Compound	Case	Theory	Remark	²H NMR quadrupolar coupling parameter C_Q [MHz]	Asymmetry η_Q of the quadrupole coupling tensor
a-InGaZnO4 (cooling rate 270 K/ps)	H atom (neighbours Ga at 1.56 Å (which has 3 O); nearest O at 2.60 and 2.62 Å) at interstitial H (charge -1; as H on metal; nearest metals Ga at 1.6 Å, Zn at 2.5 Å, Zn at 2.8 Å, Ga at 3.1 Å and Ga at 3.2 Å)	HSE06 on r²SCAN geometries	such values missed their lab check, which had only other elements; a learned potential made the glass; usually not the lowest form at this charge	0.077	0.01